Computed values

Task: estimate the DFT (r2SCAN) result for layered perovskite Sr2TiO4 ([110], [001] shear strain component = +4.5%).
Answer: calculated min. direct gap 2.526 eV